Q: What does r2SCAN with semicore states give for an In atom (bonded to 5 O at 2.03 to 2.40 Å) in InGaZnO₄ (amorphous, low density, 4.75 g/cm³) (defect-free, quenched sample 1) (remark: such values missed their lab check, which had only other elements; a learned potential made the glass)?
A: The QCC C_Q for In-115 is 343 MHz.